Computed values

r2SCAN on HSE06 geometries predicts that Ga_Sn in rutile tin dioxide (charge +1, spin 1, about C2v symmetry, nucleus: Sn with 6 O at 2.01 to 2.19 Å, 2.19 Å from the atom with the most spin, mean of 2 alike) has a net spin within the atom's Voronoi cell of -0.007 electrons.
HSE06 gives Cu_Ti in rutile titanium dioxide (charge 0, spin 3/2, about C1 symmetry, nucleus: Ti with 6 O at 1.88 to 2.10 Å, 3.49 Å from the atom with the most spin) (remark: a lower, rearranged state exists) a net spin within the atom's Voronoi cell of 0.000 electrons and a l = 1 component of the spin population in the atom's PAW sphere of 0.001 electrons.
HSE06 predicts that interstitial Ti in β-Si3N4 in P63/m (charge +1, spin 3/2, about S6 symmetry, nucleus: Si with 4 N at 1.73 to 1.74 Å, 4.53 Å from the atom with the most spin, mean of 6 alike) has a net spin within the atom's Voronoi cell of 0.003 electrons, a l = 1 component of the spin population in the atom's PAW sphere of 0.001 electrons and a d-orbital spin population in the atom's PAW sphere of 0.001 electrons.
r2SCAN on HSE06 geometries gives C on N's site next to a vacancy of N in wurtzite AlN in P63mc (charge -1, spin 1/2, about Cs symmetry, nucleus: C with 4 Al at 1.90 to 1.92 Å, part of the defect, 3.54 Å from the atom with the most spin) a net spin within the atom's Voronoi cell of -0.003 electrons.
PBEsol on HSE06 geometries gives Ag_Zn in B4 zinc oxide (charge +1, spin 1, about Cs symmetry, nucleus: Ag with 4 O at 2.08 to 2.13 Å, part of the defect and with the most spin) a net spin within the atom's Voronoi cell of 0.493 electrons.
PBEsol on HSE06 geometries predicts that the (As_Si–N_C) defect complex in 4H-silicon carbide (4H polytype, charge +1, spin 1/2, on the hexagonal site of C and the quasi-cubic site of Si, about Cs symmetry, nucleus: Si with 4 C at 1.86 to 1.89 Å, 3.02 Å from the atom with the most spin, mean of 2 alike) has a net spin within the atom's Voronoi cell of 0.025 electrons.
HSE06 predicts that a vacancy of Ge in zinc-blende SiGe in F-43m (an ordered alloy, charge -1, spin 1/2, about Cs symmetry, nucleus: Si with 3 Ge at 2.42 to 2.47 Å, 3.33 Å from the atom with the most spin) (remark: a lower, rearranged state exists; the state is in doubt; the ground state is unsure) has a net spin within the atom's Voronoi cell of 0.202 electrons, a s-projected spin magnetization within the atom's PAW sphere of 0.040 electrons and a l = 1 component of the spin population in the atom's PAW sphere of 0.059 electrons.
DD-PBE0 on HSE06 geometries gives the (C_Si–Zn_Si) defect complex in silicon-I (charge -1, spin 1/2, about Cs symmetry, nucleus: Si with 3 Si at 2.34 to 2.36 Å and 1 Zn at 2.42 Å, 3.78 Å from the atom with the most spin) a net spin within the atom's Voronoi cell of 0.009 electrons.